First-principles data

Formula, Symmetry, Theory, Remark, Result
C1 N3 O2 Zr6, "C2/m, monoclinic", r2SCAN, -, electronic density of states at the Fermi level N(E_F) 0.36 per eV per atom
As2 Cu1 Ga3 Te2, "P-4m2, tetragonal", HSE06, -, theoretical minimum direct band gap 0.93 eV; theoretical E_gap with SO coupling 0.76 eV; theoretical direct band gap with SOC 0.76 eV
Ag1 Mg1 Zr2, "P4mm, tetragonal", r2SCAN, -, interband part of Im ε(ω) at a photon energy of 0.5 eV 35; interband part of Im ε(ω) at a photon energy of 0.75 eV 36; interband part of Im ε(ω) at a photon energy of 1 eV 38; interband part of Im ε(ω) at a photon energy of 1.25 eV 35; interband part of Im ε(ω) at a photon energy of 1.5 eV 32; interband part of Im ε(ω) at a photon energy of 2 eV 23
Ga4 La1 Mg1, "P6/mmm, hexagonal", r2SCAN, -, partial DOS of La 5d states at E_F per eV and La atom 0.47; partial DOS of La 4f states at E_F per eV and La atom 0.044; partial DOS of Ga 4s states at E_F per eV and Ga atom 0.069; partial DOS of Ga 4p states at E_F per eV and Ga atom 0.20
Bi6 Nb3 O18 Sc1, "P1, triclinic", r2SCAN, -, r2SCAN band gap without spin-orbit coupling 2.99 eV
As1 La1 O1 Rh1, "P4/nmm, tetragonal", r2SCAN, -, principal component of the electric field gradient at the arsenic site -4.00 ×10²¹ V/m²; electric field gradient asymmetry η at the arsenic nucleus 0.00; As NQCC (absolute value) 30.1 MHz; As NQR frequency ν_NQR (highest line) 15.0 MHz; principal component of the electric field gradient at the oxygen site 0.86 ×10²¹ V/m²; electric field gradient asymmetry η at the oxygen nucleus 0.00
C7H3Cl2NO4, "P-1, triclinic", r2SCAN+rVV10, -, rigidity modulus 6.8 GPa; tensile modulus 17.7 GPa; Poisson's ratio ν 0.30; density 1.87 g/cm³; bulk modulus −V(∂P/∂V) 13.1 GPa; elastic anisotropy index Aᵁ 8.3
Ce1 Cl6 Na1 Sc1, "C2/c, monoclinic", r2SCAN+U, -, net magnetic moment μ 0.2 Bohr magnetons per atom
YScOsO6, P-31c, r2SCAN, -, net magnetic moment μ 0.2 Bohr magnetons per atom
NiAs2O4, P42/mbc, r2SCAN+U, -, ΔE_f -1.4 eV/atom
F5 Li4 Mn1 O1, "C2/m, monoclinic", r2SCAN+U, -, ΔE_f -2.9 eV/atom
La2 Ni4 Si3 Zn1, "P-4m2, tetragonal", r2SCAN, -, "unscreened Drude plasma energy 3.92 eV; minimum principal-axis bare plasma energy ħω_p,min 2.89 eV; lowest plasmon energy ħω_pl 14.74 eV; −ε_1/ε_2 at 633 nm 0.12; solar absorptance of an opaque sample 42 %; visible light transmittance of a 10 nm film 31 %"
Li2 O16 S5, "C2/c, monoclinic", r2SCAN, -, 3p orbital population per S atom (occupied states) 1.3; normalized first moment of the occupied S 3p projected density of states about the VBM -6.41 eV; 2p orbital population per O atom (occupied states) 4.7; normalized first moment of the occupied O 2p projected density of states about the VBM -3.14 eV
Ni3 S3 Se1 V1, "R3m, rhombohedral", r2SCAN, -, mean Bader charge on nickel atoms 0.48 e; mean Bader charge on vanadium atoms 1.37 e; mean Bader charge on selenium atoms -0.56 e; mean Bader charge on sulfur atoms -0.75 e
H3 La1 S3, "P6_3/m, hexagonal", HSE06, -, theoretical electronic band gap 3.4 eV
Cu1 F6 Hg1 K2, "I4/m, tetragonal", r2SCAN, -, ΔE_f -2.3 eV/atom
Dy1 K3 Pm2 Te6, "C2/m, monoclinic", r2SCAN+rVV10, 4f levels left out, theoretical minimum direct band gap 2.09 eV; theoretical E_gap with SO coupling 1.22 eV; theoretical direct band gap with SOC 1.97 eV
Li4 Mn3 O16 P4 V1, "Pm, monoclinic", r2SCAN+U, -, bulk elastic modulus 93 GPa
Cl2 O2 Sr2 Zn1, "I4/mmm, tetragonal", r2SCAN, -, mean Bader charge on strontium atoms 1.60 e; mean Bader charge on zinc atoms 1.26 e; mean Bader charge on oxygen atoms -1.41 e; mean Bader charge on chlorine atoms -0.82 e
As4 Ni3 Zr3, "I-43d, cubic", r2SCAN, -, principal component of the electric field gradient at the zirconium site 5.64 ×10²¹ V/m²; electric field gradient asymmetry η at the zirconium nucleus 0.00; Zr NQCC (absolute value) 24.0 MHz; Zr NQR frequency ν_NQR (highest line) 7.20 MHz; principal component of the electric field gradient at the nickel site 0.92 ×10²¹ V/m²; electric field gradient asymmetry η at the nickel nucleus 0.00
Ag1 Nb2 Se4, "P3m1, trigonal", r2SCAN+rVV10, "metallic, and in good metals electrons carry most of the heat", "bulk/shear modulus ratio 2.19; longitudinal elastic wave velocity (v_l) 3.67 km s⁻¹; v_t 1.96 km s⁻¹; mean sound speed 2.19 km s⁻¹; Debye temperature (Θ_D) 235 K; κ_L,min 0.55 W/(m K)"
C15H17IO3, "P-1, triclinic", r2SCAN + spin-orbit coupling, -, spin-splitting energy ΔE (VB) 0.00 meV; valence-band linear Rashba/Dresselhaus spin-splitting coefficient 0.00 eV Å; spin-splitting energy ΔE (CB) 0.00 meV; spin-splitting parameter α of the conduction band 0.00 eV Å
Ge1 P1 Te1, "Pnna, orthorhombic", HSE06, -, theoretical minimum direct band gap 1.68 eV; theoretical E_gap with SO coupling 1.58 eV; theoretical direct band gap with SOC 1.68 eV
Al1 Ge1 Pt6, "I-42m, tetragonal", r2SCAN, -, perceptual lightness L* 81; a* coordinate in CIELAB color space 0.00; colour coordinate b* -1; C* value in CIELAB color space 1
Sn1 Ti12 Zn3, "Pmmm, orthorhombic", r2SCAN, -, ΔE_f -0.2 eV/atom
B2 Mg2 Rh5 Ta1, "P4/mbm, tetragonal", r2SCAN, -, reflectivity (450 nm) 48 %; reflectivity (550 nm) 45 %; reflectivity (633 nm) 46 %; reflectivity (650 nm) 46 %
Ca1 Sr2 Te3, "Immm, orthorhombic", r2SCAN+rVV10, -, band gap pressure coefficient -68.6 meV/GPa; theoretical hydrostatic deformation potential of the gap (dE_g/dlnV) 2.61 eV; theoretical slope of the minimum direct gap vs. ln(V/V_0) 1.60 eV; bulk modulus −V(∂P/∂V) 38.1 GPa
Fe1 La2 Mn3 Si4, "P-4m2, tetragonal", r2SCAN, -, ρ × λ (worst axis) 61.7 ×10⁻¹⁶ Ω m²; spin polarisation of the current -12 %
Ga2AlCrO6, R3, HSE06, -, theoretical minimum direct band gap 5.28 eV
Cu1 S3 Ta1, "P2_1/m, monoclinic", r2SCAN+rVV10, -, elastic stiffness C11 129 GPa; elastic stiffness C12 46.1 GPa; elastic stiffness C13 4.6 GPa; elastic stiffness C22 158 GPa; elastic stiffness C23 14.9 GPa; elastic stiffness C33 44.3 GPa
Am8 O8 Sb3, "C2/m, monoclinic", r2SCAN, -, density of states at the Fermi level with spin-orbit coupling 0.85 per eV per atom
In1 Pd5 Zn2, "I4/mmm, tetragonal", r2SCAN, -, mean Bader atomic volume of palladium 16.5 Å3; mean Bader atomic volume of zinc 10.9 Å3; mean Bader atomic volume of indium 15.1 Å3